| Crystal | Method | Remark | Result |
|---|---|---|---|
| nitrogen-on-oxygen substitutional defect in amorphous indium-gallium-zinc oxide (In:Ga:Zn molar ratio of 5:1:6) | r2SCAN | a learned potential made the glass; not checked against measurements, and a related check on crystals missed | standard deviation σ of the site-resolved reaction energies for filling oxygen vacancies of charge 0 from ½N2 to give defects of charge -1 with the Fermi level at the bottom of the conduction band 0.30 eV; standard deviation σ of the site-resolved reaction energies for filling oxygen vacancies of charge +2 from ½N2 to give defects of charge -1 with the Fermi level at the bottom of the conduction band 0.48 eV |
| N on O's site in amorphous In-Ga-Zn oxide (In:Ga:Zn = 4:2:3) | HISS | a learned potential made the glass; not checked against measurements, and a related check on crystals missed; the sites that gave a value needn't be typical | standard deviation σ of the site-resolved reaction energies for filling oxygen vacancies of charge +2 from ½N2 to give defects of charge -1 with the Fermi level at the bottom of the conduction band 0.92 eV |